{"compound": "tetragonal TlYTe₄", "space_group": "P4/nbm", "method": "r2SCAN+rVV10", "effective electron mass m_n* in the direction of lowest mass [m_0]": 0.26, "maximum directional electron effective mass [m_0]": 1.03, "vertical energy gap from the conduction band edge to the next band up [eV]": 0.40, "minimum energy separation to the next conduction band for states near the CBM [eV]": 0.29, "energy separation between the CBM and the opposite-spin conduction band edge [eV]": 0.00, "m_h* along the lightest direction [m_0]": 0.25}
{"compound": "ScSnS3", "space_group": "C2/m", "method": "r2SCAN", "effective electron mass m_n* in the direction of lowest mass [m_0]": 0.41, "maximum directional electron effective mass [m_0]": 2.14, "vertical energy gap from the conduction band edge to the next band up [eV]": 1.55, "minimum energy separation to the next conduction band for states near the CBM [eV]": 1.40, "energy separation between the CBM and the opposite-spin conduction band edge [eV]": 0.00, "m_h* along the lightest direction [m_0]": 0.39}
{"compound": "orthorhombic Ba₂Ga₂GeP₂N₈", "space_group": "Pmn2₁", "method": "r2SCAN+rVV10", "effective electron mass m_n* in the direction of lowest mass [m_0]": 0.30, "maximum directional electron effective mass [m_0]": 0.73, "vertical energy gap from the conduction band edge to the next band up [eV]": 0.49, "minimum energy separation to the next conduction band for states near the CBM [eV]": 0.38, "energy separation between the CBM and the opposite-spin conduction band edge [eV]": 0.00, "m_h* along the lightest direction [m_0]": 2.08}
{"compound": "tetragonal CaPbS₂", "space_group": "I4₁/amd", "method": "r2SCAN", "effective electron mass m_n* in the direction of lowest mass [m_0]": 0.21, "maximum directional electron effective mass [m_0]": 1.16, "conduction-band density of states effective mass [m_0]": 0.91, "vertical energy gap from the conduction band edge to the next band up [eV]": 0.00, "minimum energy separation to the next conduction band for states near the CBM [eV]": 0.00, "energy separation between the CBM and the opposite-spin conduction band edge [eV]": 0.00}
{"compound": "anatase hafnium dioxide", "method": "a calculation of effective masses (r2SCAN on HSE06's structure, without spin-orbit coupling)", "effective electron mass m_n* in the direction of lowest mass [m_0]": 0.48, "maximum directional electron effective mass [m_0]": 2.04, "conduction-band density of states effective mass [m_0]": 0.77, "vertical energy gap from the conduction band edge to the next band up [eV]": 0.95, "minimum energy separation to the next conduction band for states near the CBM [eV]": 0.93, "energy separation between the CBM and the opposite-spin conduction band edge [eV]": 0.00}
{"compound": "monoclinic lithium gallium oxide", "space_group": "Cm", "method": "r2SCAN", "effective electron mass m_n* in the direction of lowest mass [m_0]": 0.37, "maximum directional electron effective mass [m_0]": 25.33, "vertical energy gap from the conduction band edge to the next band up [eV]": 0.47, "minimum energy separation to the next conduction band for states near the CBM [eV]": 0.40, "energy separation between the CBM and the opposite-spin conduction band edge [eV]": 0.00, "m_h* along the lightest direction [m_0]": 0.92}
{"compound": "monoclinic Ge₂SeS", "space_group": "P2₁/m", "method": "r2SCAN+D4", "effective electron mass m_n* in the direction of lowest mass [m_0]": 0.29, "maximum directional electron effective mass [m_0]": 0.75, "vertical energy gap from the conduction band edge to the next band up [eV]": 1.16, "minimum energy separation to the next conduction band for states near the CBM [eV]": 0.00, "energy separation between the CBM and the opposite-spin conduction band edge [eV]": 0.00, "m_h* along the lightest direction [m_0]": 0.46}
{"compound": "monoclinic RhSiSe", "space_group": "P2₁/c", "method": "r2SCAN+rVV10", "effective electron mass m_n* in the direction of lowest mass [m_0]": 0.29, "maximum directional electron effective mass [m_0]": 1.15, "vertical energy gap from the conduction band edge to the next band up [eV]": 0.43, "minimum energy separation to the next conduction band for states near the CBM [eV]": 0.00, "energy separation between the CBM and the opposite-spin conduction band edge [eV]": 0.00, "m_h* along the lightest direction [m_0]": 0.24}
{"compound": "tetragonal MgGa₂SiAs₄", "space_group": "I4̄", "method": "r2SCAN+rVV10", "effective electron mass m_n* in the direction of lowest mass [m_0]": 0.13, "maximum directional electron effective mass [m_0]": 0.17, "vertical energy gap from the conduction band edge to the next band up [eV]": 0.49, "minimum energy separation to the next conduction band for states near the CBM [eV]": 0.42, "energy separation between the CBM and the opposite-spin conduction band edge [eV]": 0.00, "m_h* along the lightest direction [m_0]": 0.42}
{"compound": "Hf4GeSe9", "space_group": "R-3m", "method": "r2SCAN+rVV10", "effective electron mass m_n* in the direction of lowest mass [m_0]": 0.23, "maximum directional electron effective mass [m_0]": 0.40, "vertical energy gap from the conduction band edge to the next band up [eV]": 0.17, "minimum energy separation to the next conduction band for states near the CBM [eV]": 0.08, "energy separation between the CBM and the opposite-spin conduction band edge [eV]": 0.00, "m_h* along the lightest direction [m_0]": 0.81}
{"compound": "SrPdO3", "space_group": "Pnma", "method": "r2SCAN+rVV10", "effective electron mass m_n* in the direction of lowest mass [m_0]": 1.82, "maximum directional electron effective mass [m_0]": 2.07, "vertical energy gap from the conduction band edge to the next band up [eV]": 0.30, "minimum energy separation to the next conduction band for states near the CBM [eV]": 0.00, "energy separation between the CBM and the opposite-spin conduction band edge [eV]": 0.00, "m_h* along the lightest direction [m_0]": 1.83}
{"compound": "Sr6YAl(BO3)6", "space_group": "R-3", "method": "r2SCAN", "effective electron mass m_n* in the direction of lowest mass [m_0]": 0.53, "maximum directional electron effective mass [m_0]": 0.54, "conduction-band density of states effective mass [m_0]": 0.53, "vertical energy gap from the conduction band edge to the next band up [eV]": 0.51, "minimum energy separation to the next conduction band for states near the CBM [eV]": 0.43, "energy separation between the CBM and the opposite-spin conduction band edge [eV]": 0.00}